Calculated properties

Calculations on a (001) slab of RbCON4H (P-1) (terminated by O over C, from the bulk band edges) with DFT-r2SCAN yield an E_vac − E_CBM of 1.4 eV.
With r²SCAN+rVV10, we obtain for a (210) slab of strontium gallium aluminum telluride SrGaAlTe4 (P4/nbm) (terminated by Te over Te, Te, SrGaAl and Te, from the bulk band edges) an E_vac − E_CBM of 4.4 eV.
Calculations on a (110) slab of MoBaOF4 (Pbcm) (terminated by F over Ba, from the bulk band edges) with r²SCAN+U yield an E_vac − E_CBM of 4.1 eV.
With DFT-HSE06, we obtain for a (10-1) slab of calcium lanthanum ruthenium oxide Ca2LaRuO6 (Pc) (terminated by O over O, O and CaLaRu, from the bulk band edges) an E_vac − E_CBM of 3.2 eV.
Calculations on a (001) slab of Pb3O3H2I2 (C2/m) (terminated by I over Pb, from the bulk band edges) with DFT-r2SCAN yield an E_vac − E_CBM of 3.2 eV.
With DFT-r2SCAN, we obtain for a (110) slab of GaAg2BS4 (I-4) (terminated by S over AgGa, from the bulk band edges) an E_vac − E_CBM of 3.8 eV.
Calculations on the (0001) surface of AgSn2TeS3 (R-3m) (ending in half a plane of Sn over Te, from the bulk band edges) with DFT-HSE06 yield an E_vac − E_CBM of 4.6 eV.
Calculations on the (100) surface of Ba2MgMoO6 (Fm-3m) (ending in half a plane of Ba over O, from the bulk band edges) with DFT-r2SCAN yield an E_vac − E_CBM of 1.8 eV.